First-principles data

When the reaction [C6H17N2Si]* + CoCp(CO)2 → [C6H17N2Si]Co(C5H5)(CO)* + CO (CoCp(CO)2 = dicarbonyl(cyclopentadienyl)cobalt) at a full inhibitor layer of bis(dimethylamino)dimethylsilane (bound by SiMe2(NMe2)2 → SiC6H17N2* + ½ H2; 1.9 per nm²) on bare Ru(0001) slab (at a gas pressure of 10 Pa, in a 1.57 nm² simulation cell) is calculated with transition-state theory on r2SCAN+rVV10 (remark: not checked against measurements; its electronic state is in doubt; with estimated vibrations), the log10 of the net rate per site in s⁻¹ at 150 °C, ignoring competing reactions is -17.8, the log10 of the net rate per site in s⁻¹ at 250 °C, ignoring competing reactions is -14.7 and the log10 of the net rate per site in s⁻¹ at 350 °C, ignoring competing reactions is -12.6.

When the reaction O-[C3H9Si]* + Ru(acac)2(CO)2 → O-Ru(acac)(CO)2* + [C3H9Si]acac (Ru(acac)2(CO)2 = bis(acetylacetonato)dicarbonylruthenium) at a full inhibitor layer of (dimethylamino)trimethylsilane (bound by SiMe3(NMe2) + H* → SiC3H9* + C2H7N; 2.8 per nm²), less one molecule per cell, on amorphous SiO2 with 4.1 OH per nm² (1.45 nm² cell, gas at 10 Pa) is calculated with transition-state theory on HSE06-D3(BJ)//r2SCAN+rVV10 (remark: not checked against measurements; a higher saddle may lie on the way; crowded by its periodic images; one patch of a glass that a learned potential made; the slab has a lower form; with estimated vibrations), the log10 of the net rate per site in s⁻¹ at 150 °C, ignoring competing reactions is -33.4, the log10 of the net rate per site in s⁻¹ at 250 °C, ignoring competing reactions is -27.7 and the log10 of the net rate per site in s⁻¹ at 350 °C, ignoring competing reactions is -23.9.